We ran r2SCAN+rVV10 on monomeric trimethylaluminum on bare GaP(110) (coverage 0.80 per nm², intact) (remark: this method missed its lab check) and found that its adsorption energy (against half a free Al2Me6 molecule) is -0.86 eV.

We ran DFT (PBEsol) on wurtzite AlN co-doped with Ca (8.33% of cation sites) and Ti (8.33% of cation sites) ((0001) film at +3% biaxial strain, one quasi-random Al40Ca4Ti4N48 cell, single domain) (remark: not checked against measurements) and found that its piezoelectric constant e33 is 2.67 C/m², its piezoelectric constant e31 is -0.47 C/m², its piezoelectric constant e15 is -0.14 C/m² and its piezoelectric constant e31,f of a clamped film is -2.02 C/m².

We ran r2SCAN+rVV10 with HSE06 band edges + a hydrogenic model with r2SCAN's band mass on gold at the tin position in romarchite (SnO) (remark: an unsure finite-size correction; spin-orbit coupling matters here, and is left out; less sure for a partly filled d or f shell; this method missed its lab check) and found that its transition level above valence band (0/-1) is 0.11 eV and its transition level below conduction band (0/-1) is 0.16 eV.

When bis(cyclopentadienyl)ruthenium adsorbed on a full inhibitor layer of aniline (bound by aniline → C6H6N* + ½ H2; 4.5 per nm²) on bare (100) face of TiN (1.78 nm² cell) is calculated with transition-state theory on r2SCAN+rVV10 (remark: not checked against measurements; its electronic state is in doubt; with estimated vibrations), the Arrhenius activation energy of molecular desorption (250 °C) is 0.45 eV, the log10 of the prefactor of molecular desorption in s⁻¹ (250 °C) is 16.3, the log10 of the rate constant of molecular desorption in s⁻¹ (150 °C) is 10.9, the log10 of the rate constant of molecular desorption in s⁻¹ (250 °C) is 12.0 and the log10 of the rate constant of molecular desorption in s⁻¹ (350 °C) is 12.6.